With DFT (PBE), we obtain for SrSnPb2 (No. 123) a highest Gamma-point phonon wavenumber of the calculated cell of 124.8 1/cm.

Calculations on ReW3S4Se4 (No. 160) with DFT (LDA) (remark: doubtful: it includes the strain energy of another functional's geometry) yield a heat of formation of -0.7 eV/atom.